Calculated properties

Formula  Space group  System  Method  Result
AgCuGa2O4  P-6m2, #187  -3.6% biaxial strain in the (0001) plane, other dimensions held  HSE06  lowest optical phonon at the zone centre (negative if imaginary) 35.53 cm⁻¹
YTiAg4  Cmmm, #65  -  HSE06  density of states within about 0.2 eV of the Fermi level 0.310 states/eV per atom; spin polarisation near the Fermi level -5.42 %; largest spin moment on one atom 1.108 μB